At the r²SCAN level, hexagonal ordered Zr0.5Ti0.5Se (space group P-6m2, hexagonal) shows a net moment of 0.0 μB per atom.
According to r²SCAN, harmonic, cubic TlRbBr3 (space group Fm-3m, cubic) (element: Rb) has a lowest optical phonon at Γ (negative if imaginary) by r2SCAN of -35 cm⁻¹, a highest phonon at Γ without the LO shift by r2SCAN of 147 cm⁻¹, a lowest phonon among the waves that double the cell (negative if imaginary) by r2SCAN of -34 cm⁻¹, a most imaginary phonon (negative, or 0 if there is none) by r2SCAN of -35 cm⁻¹ and a top of the phonon spectrum by r2SCAN of 168 cm⁻¹.
At the r²SCAN level, orthorhombic Fe2Ca3O5Cl2 (space group Fmm2, orthorhombic) shows a largest atomic moment of 3.60 μB, a magnetisation of 0.00 T and a lead of parallel spins over the best other order of -378 meV per magnetic atom.
According to r²SCAN+rVV10, monoclinic ZnK2Br4 (space group P21, monoclinic) has a net moment of 0.0 μB per atom.
According to r²SCAN+U, orthorhombic Ti2CoSr2O7 (space group Cmcm, orthorhombic) has an energy of formation of -2.9 eV per atom.
At the r²SCAN level, tetragonal CuCaN (space group P42/mmc, tetragonal) shows a volume of 15 Å³ per atom.
At the GGA-PBE level, Ca2BN2(N3) (space group R-3m) shows a volume of 16 Å³ per atom.
As measured, CoTi (Pm-3m) has a band gap of 0 eV (a metal, no gap). At the r²SCAN level, B2 CoTi shows a theoretical band gap of 0.0 eV.